Calculated properties

Y3ScPt4Sb4 (P-43m) by PBEsol0 (remark: doubtful: it includes the strain energy of another functional's geometry) → mixing enthalpy with respect to F-43m YPtSb and F-43m ScPtSb 7.740 meV per atom